Computed values

[HSE06-D3(BJ)//r²SCAN+rVV10] amorphous SiO2 with 4.1 OH/nm², reaction O-H* + HfCl4 → O-HfCl3* + HCl at a full inhibitor layer of trimethoxy(propyl)silane (bound by Si(nPr)(OMe)3 + H* → SiC5H13O2* + CH4O; 2.8 per nm²), less one molecule per cell,, slab cell with a surface area of 1.45 nm² (remark: not checked against measurements; an unconfirmed saddle; one patch of a glass that a learned potential made; the slab has a lower form): transition-state energy relative to the separated reactants = -0.92 eV, activation barrier from the adsorbed state = 0.43 eV, ΔE_TS, inhibited minus uninhibited surface, each at its best site = -0.19 eV
[DFT (r2SCAN)] underdense amorphous InGaZnO4 of density 5.24 g/cm³, Zn atom (bonded to 4 O; 3.68 Å from the defect) at an O vacancy (charge 0; the missing O was bonded to 1 Ga and 3 Zn; nearest metals Ga at 1.6 Å, Zn at 1.7 Å, Zn at 2.5 Å, Zn at 2.6 Å and Zn at 3.7 Å) (remark: such values missed their lab check; a learned potential made the glass): ⁶⁷Zn quadrupole coupling constant (C_Q) = 20.0 MHz, quadrupole asymmetry parameter η = 0.61
[rev-vdW-DF2] reaction Ru(EtCp)* + O* → Ru(cyclo[C(CH2CH2)CHCHCHCH])* + OH* on Ru(10-11): d_TS(C-H), breaking bond = 1.49 angstrom, forming H-O bond distance at the TS = 1.20 angstrom, ν_imag of the transition state (magnitude, slab frozen) = 1299 cm^-1, Bader charge on the adsorbate in the transition state (net) = -0.69 e, ZPVE correction to the forward barrier height = -0.14 eV